Simulation summary

- trigonal ZrTa$_{3}$Nb$_{4}$N$_{8}$ in P3m1, No. 156, +0.5% isotropic strain within the (0001) plane: LAK density of states within about 0.4 eV of the Fermi level 0.219 states/eV per atom
- monoclinic ordered ZrSe$_{1.25}$S$_{0.75}$ in Cm, No. 8, using the Mo$_{4}$Se$_{5}$S$_{3}$ cell parameters: rev-vdW-DF2 density of states within about 0.4 eV of the Fermi level 0.563 states/eV per atom
- hexagonal ZrRu$_{6}$Ge$_{3}$Si$_{3}$ in P-6m2, No. 187: DFT-r2SCAN density of states within about 0.4 eV of the Fermi level 0.849 states/eV per atom
- L10 CoNi in P4/mmm, No. 123: BLYP density of states within about 0.4 eV of the Fermi level 1.141 states/eV per atom, spin polarisation near the Fermi level -70.79 %, largest spin moment on one atom 1.608 μB; vs experimental value: CoNi (Fm-3m): ordered moment = 1.8 μB (for Co, neutron diffraction)
- monoclinic Hf$_{5}$Zr$_{2}$N$_{7}$ in C2/m, No. 12, under 6 GPa: DFT (LDA) density of states within about 0.4 eV of the Fermi level 0.300 states/eV per atom
- monoclinic TiMo$_{2}$SnS$_{8}$ in C2/m, No. 12: GFN1-xTB (tight binding) (remark: doubtful: it relaxed to a cell whose proportions differ from the given one's by over 8%) density of states within about 0.4 eV of the Fermi level 0.667 states/eV per atom
- cubic CrGa$_{2}$O$_{4}$ in Fd-3m, No. 227: DFT-r2SCAN (remark: not the ground state; doubtful) density of states within about 0.4 eV of the Fermi level 0.484 states/eV per atom
- monoclinic V$_{2}$TaTiC$_{4}$ in P2/c, No. 13, +0.75% isotropic strain within the (100) plane: DFT-r2SCAN density of states within about 0.4 eV of the Fermi level 0.417 states/eV per atom, energy relative to the unstrained cell 2.181 meV/atom, mean in-plane stress, positive in tension 4.739 GPa
- monoclinic ordered Ge$_{0.5}$Si$_{4.5}$C$_{2}$ in Cm, No. 8, +1.5% isotropic strain within the (100) plane: optB88-vdW density of states within about 0.4 eV of the Fermi level 0.068 states/eV per atom
- trigonal Pd$_{4}$Cu$_{5}$Sn$_{3}$ in P3m1, No. 156, using the Ni$_{4}$Cu$_{5}$Sn$_{3}$ cell parameters: DFT-PBE density of states within about 0.4 eV of the Fermi level 0.314 states/eV per atom
- hexagonal TaV$_{4}$WC$_{6}$ in P-6, No. 174, -1.6% isotropic strain within the (0001) plane: DFT-r2SCAN density of states within about 0.4 eV of the Fermi level 0.810 states/eV per atom, energy relative to the unstrained cell 10.41 meV/atom, mean in-plane stress, positive in tension -10.48 GPa
- rhombohedral HfZrMo$_{4}$N$_{6}$ in R3, No. 146: revPBE density of states within about 0.4 eV of the Fermi level 0.423 states/eV per atom